{"formula": "amorphous InGaZnO4 (a-InGaZnO4)", "case": "H atom (neighbours Ga at 1.59 Å (which has 4 O), Zn at 1.83 Å (4 O); nearest O at 2.43 and 2.43 Å) at interstitial H (charge -1; as H on metal; nearest metals Ga at 1.6 Å, Zn at 1.8 Å, Ga at 2.9 Å, In at 3.0 Å and Ga at 3.2 Å)", "xc": "DFT-r2SCAN", "remark": "such values missed their lab check, which had only other elements; a learned potential made the glass; usually not the lowest form at this charge", "quadrupolar coupling C_Q(²H) [MHz]": 0.081, "quadrupole asymmetry parameter η": 0.11}
{"formula": "zinc-blende boron monophosphide", "case": "silicon-for-phosphorus substitution (Si_P), charge -1, no free-carrier scattering, 1e20 defects/cm³", "xc": "r2SCAN + T-matrix and Boltzmann transport", "remark": "this method missed its lab check on dopants that give free carriers; the change in the bonds probably reaches beyond the atoms calculated", "κ_lat at room temperature with the defects modeled as pure mass disorder [W/(m K)]": 466, "LTC at room temperature with the defect modelled solely by changes in interatomic force constants [W/(m K)]": 436}
{"formula": "bare TiN(100)", "case": "inhibitor layer of benzenethiol (bound by PhSH → C6H5S* + ½ H2), 1.78 nm² cell", "xc": "r2SCAN+rVV10", "remark": "this method missed its lab check on layers' densities and losses", "θ_sat, until sites run out or further molecules gain over 1.1 eV less than the first [molecules per nm²]": 2.8}
{"formula": "an O vacancy near the interface of Si4O5N2 on Si(001)", "case": "1.9 Å into the amorphous Si4O5N2 from interface 1, total charge 0, reaction: among the atoms of Si-Si + H2O, a step that breaks Si-Si and O-H and forms Si-H and Si-H", "xc": "r2SCAN+rVV10 + transition-state theory with a kT/h prefactor", "remark": "one path at one site in one model; a more direct path may be much lower; not checked against measurements", "log10 of the ZPE-corrected forward rate constant in s⁻¹ at 125 °C": 4.4, "log10 of the ZPE-corrected forward rate constant in s⁻¹ at 400 °C": 8.1, "log10(k_rev/s⁻¹) with zero-point energy correction at 125 °C": 5.3, "log10(k_rev/s⁻¹) with zero-point energy correction at 400 °C": 8.7}
{"formula": "amorphous In-Ga-Zn oxide (In:Ga:Zn = 1:3:2)", "case": "O atom (neighbours Ga at 1.89 Å (which has 4 O), Ga at 1.95 Å (3 O), In at 2.24 Å (6 O), In at 2.32 Å (6 O); 3.28 Å from the defect) at an O vacancy holding one H (charge 0; as H on metal; the missing O was bonded to 2 Ga and 1 Zn; nearest metals Ga at 1.7 Å, Zn at 1.9 Å, Ga at 1.9 Å, Ga at 2.9 Å and Zn at 3.5 Å)", "xc": "HSE06 on r2SCAN geometries", "remark": "not checked against measurements; a learned potential made the glass; this form is never the stable one in HSE06", "¹⁷O Fermi contact term [MHz]": -71.4, "oxygen-17 principal hyperfine parameter A of smallest magnitude [MHz]": -59.6, "intermediate-magnitude principal component of the oxygen-17 hyperfine interaction [MHz]": -59.9, "largest-magnitude ¹⁷O A-tensor principal component [MHz]": -94.6}
{"formula": "electron-impact dissociative attachment of SO2F2 gas forming SOF2 and O⁻", "xc": "CCSD(T)//ωB97X-D3(BJ)", "remark": "not checked against measurements", "thermochemical onset at 0 K [eV]": 2.78}
{"formula": "adsorption system of HCHO on hydroxylated HfO2(-111) (monoclinic phase), 2.3 terminal and 2.3 bridging OH nm^-2", "case": "coverage 0.76 per nm², intact", "xc": "RPBE-D3//r2SCAN+rVV10", "remark": "not checked against measurements; a bond of the surface opens", "adsorption energy, negative when adsorption is favourable [eV]": -1.03}
{"formula": "[MoOF5(OH)]3− in water", "case": "pentagonal bipyramidal, doublet", "xc": "B3LYP-D4/C-PCM with no outer waters", "min. bond length (Mo-F) [Å]": 1.997, "longest Mo–F bond [Å]": 2.140, "Mo–oxo bond length [Å]": 1.793, "molybdenum–hydroxide bond length [Å]": 2.006}